Computed values

Task: estimate the HSE06 hybrid DFT result for wurtzite ZnS with Mg on 4.17% of the cation sites (stress-free, one quasi-random Zn46Mg2S48 cell, single domain) (remark: not checked against measurements).
Answer: piezoelectric modulus d33 2.1 pm/V, piezoelectric modulus d31 -1.3 pm/V, piezoelectric modulus d15 -3.6 pm/V and substrate-clamped piezoelectric response d33,f along c 1.26 pm/V

Task: estimate the RPBE on rescaled rev-vdW-DF2 geometries result for inward H transport at the spin-polarized, ferromagnetic Co(0001) surface (H overlayer of areal density 14.7 nm⁻² (7 atoms per cell), most weakly held atom penetrating from its optimal site no more than 2.15 Å beneath the surface to its optimal site 2.15 to 4.3 Å beneath it, remainder left adsorbed) (remark: not checked against measurements).
Answer: overall activation energy (no ZPE) 0.56 eV

Task: estimate the r2SCAN meta-GGA result for an In atom (bonded to 6 O; 3.66 Å from the defect) at interstitial H (charge -1; as H on metal; nearest metals Zn at 1.7 Å, Zn at 1.8 Å, Zn at 2.8 Å, Zn at 3.0 Å and In at 3.0 Å) in amorphous multicomponent oxide with In, Ga and Zn cations in a mole ratio of 1:1:2 (remark: such values missed their lab check, which had only other elements; a learned potential made the glass; usually not the lowest form at this charge).
Answer: QCC C_Q for In-115 -259 MHz and asymmetry parameter of the nuclear quadrupole interaction 0.14

Q: What does r2SCAN meta-GGA give for Pd [Fm-3m] (under uniaxial tension along [100], all other stress components relaxed) (remark: a lower, probably false magnetic state was set aside; past the first instability in r2SCAN)?
A: The Cauchy stress at 37.5% tensile strain is 24.4 GPa, the Cauchy stress at 40% tensile strain is 24.3 GPa, the Cauchy stress at 42.5% tensile strain is 24.1 GPa and the Cauchy stress at 45% tensile strain is 23.8 GPa.

Task: estimate the ωB97M-V/C-PCM//B3LYP-D4 result for the aqueous cleavage of the Si-Si bond of Si(SiH3)(OH)2-SiH3 (a cluster model of silicon) by water (1 further explicit water, in pure water, associative path) (remark: this method missed its lab check; the change with temperature is unreliable).
Answer: log10 of the pseudo-first-order Eyring rate constant per bond in s⁻¹ at 80 °C in pure water -5.4 and log10 of the pseudo-first-order Eyring rate constant per bond in s⁻¹ at 160 °C in pure water -3.3

Q: What does LAK on r2SCAN geometries give for a Ga atom (neighbours O at 1.83, 1.84 and 1.86 Å; nearest metal Ga at 3.11 Å; 2.56 Å from the defect) with the most spin in its sphere at an O vacancy holding one H (charge 0; as H on metal; the missing O was bonded to 3 Ga; nearest metals Ga at 1.6 Å, Ga at 2.2 Å, Ga at 2.6 Å, Ga at 2.8 Å and Ga at 3.1 Å) in amorphous In-Ga-O with In:Ga = 1:2 (remark: not checked against measurements; a learned potential made the glass; the isotropic part lacks core polarization; this form is never the stable one in HSE06)?
A: The Ga-69 isotropic HFCC is 1434 MHz, the smallest-magnitude principal component of the ⁶⁹Ga HFC tensor is 1373 MHz, the intermediate-magnitude ⁶⁹Ga A-tensor principal component is 1377 MHz and the gallium-69 principal hyperfine parameter A of largest magnitude is 1553 MHz.

Task: estimate the r2SCAN ΔSCF result for a Ga atom (neighbours O at 1.83, 1.87, 2.00 and 2.11 Å; H at 1.71 Å; nearest metal In at 2.87 Å; 1.71 Å from the defect) at an O vacancy holding one H (charge +1; as H on metal; the missing O was bonded to 3 In and 1 Ga; nearest metals Ga at 1.9 Å, In at 2.2 Å, In at 2.3 Å, In at 2.7 Å and Zn at 3.0 Å) in amorphous multicomponent oxide with In, Ga and Zn cations in a mole ratio of 3:1:2 (remark: not checked against measurements; a learned potential made the glass; without the cell's charged background, about 0.2 eV higher per unit of positive charge).
Answer: Ga 2p core-level binding energy shift relative to the Ga average in the defect-free film 0.00 eV

Task: estimate the B3LYP-D4/C-PCM result for the intermediate in the aqueous cleavage of the Si-N bond of Si(CH3)3-NHSiH3 (a cluster model of SiCN) by OH⁻ with N(CH3)4⁺ (3 further explicit waters, etchant at 1 mol/L, its parts already together, associative path; at this point: adduct).
Answer: Si–N distance to the leaving group 1.925 Å, new Si–O bond length 2.039 Å and angle between the newly formed bond and the leaving-group bond 176 °

Task: estimate the PBEsol ΔSCF on r2SCAN+rVV10 geometries result for a surface Ga atom (bonded to 5 O; 1.7 Å below the adsorbate-free surface's top heavy atom) beside reacted AlCl3 (split into AlCl2 (on Ga and O) and Cl (on Ga)) on pristine (010) facet of β-phase Ga2O3 (θ = 0.73 nm⁻²) (remark: its lab check passed, but had no case like this; the surface is metastable, as it has a lower form; other products may be lower).
Answer: Ga 2p3/2 chemical shift referenced to the substrate's own Ga 2p3/2 line 0.53 eV

Q: What does HSE06 on r2SCAN geometries give for Mg on Zn's site at the perfect screw dislocation in ZnS [F-43m] (Burgers vector 1/2⟨110⟩, line along ⟨110⟩, core structure: shuffle set, in the middle of a six-membered ring, one defect per 15.2 Å of line) (remark: not checked against measurements)?
A: The most stable charge state at the dislocation core with the Fermi level at mid-gap is 0.00 e and the thermodynamically stable defect charge state in bulk, midgap Fermi level is 0.00 e.

Q: What does G0W0@ωB97X-D3(BJ)//ωB97X-D3(BJ) give for gaseous RhCl(CO)2 (name: dicarbonylchlororhodium) (remark: not checked against measurements)?
A: The binding energy of occupied level 1 counted down from the HOMO, degenerate levels counted once is 9.5 eV, the binding energy of occupied level 2 counted down from the HOMO, degenerate levels counted once is 9.8 eV, the binding energy of occupied level 3 counted down from the HOMO, degenerate levels counted once is 10.3 eV, the binding energy of occupied level 4 counted down from the HOMO, degenerate levels counted once is 10.7 eV, the binding energy of occupied level 5 counted down from the HOMO, degenerate levels counted once is 11.7 eV and the binding energy of occupied level 6 counted down from the HOMO, degenerate levels counted once is 11.8 eV.

Q: What does r2SCAN on HSE06 geometries give for Ag on Si's site in 4H-SiC [P63mc] (4H polytype, charge -2, spin 1/2, on the hexagonal site of Si, about C1 symmetry, nucleus: Ag with 4 C at 2.14 to 2.16 Å, part of the defect, 2.15 Å from the atom with the most spin) (remark: transition-metal guests' couplings missed their lab check; the orbital term is left out, and may be large)?
A: The (A_∥ − A_iso)/2 for ¹⁰⁷Ag is -19.2 MHz.